[SCAN+rVV10] Y6Si2CI6 (space group C2/m) (remark: doubtful: it includes the strain energy of another functional's geometry): alloy formation enthalpy from the R-3m parent compounds Y2CI2 and Y2SiI2 = 23.83 meV per atom